Calculated properties

Li₅Ta₃Cr₃ (Cmcm, orthorhombic)
functional: PBE
net spin moment: 0.0 μ_B/atom